{"compound": "Ge₁₃Te₁₀S₃", "space_group": "R3, No. 146", "method": "r2SCAN+rVV10", "bulk modulus B0 [GPa]": 36}
{"compound": "SrCa2MgTe4", "space_group": "R-3m", "method": "r2SCAN", "bulk modulus B0 [GPa]": 41}
{"compound": "NbMoCN", "space_group": "Pmm2, No. 25", "method": "PBEsol", "bulk modulus B0 [GPa]": 353}
{"compound": "La₂NiS", "space_group": "Cmcm, No. 63", "method": "r2SCAN", "bulk modulus B0 [GPa]": 58}
{"compound": "CaPtSn", "space_group": "F-43m", "method": "r2SCAN", "bulk modulus B0 [GPa]": 77}
{"compound": "(SF3)(BF4)", "space_group": "R3", "method": "optB86b-vdW", "bulk modulus B0 [GPa]": 8}
{"compound": "BaCaTaN₃", "space_group": "Cc, No. 9", "method": "r2SCAN", "bulk modulus B0 [GPa]": 93}
{"compound": "Li₃Co₄Si₈", "space_group": "Pm3̄m, No. 221", "method": "PBEsol", "bulk modulus B0 [GPa]": 153}